Computed values

Formula	System	Theory	Remark	Lowest segregation energy E_seg,min with respect to the most stable solute site in bulk Mo (negative if bound) [eV]
Mg at the Σ5 symmetric tilt GB in bcc Mo with boundary plane (210) and tilt axis [001]	1.13 solutes per nm² of boundary	RPBE	the same calculation in r2SCAN missed its lab check	-0.59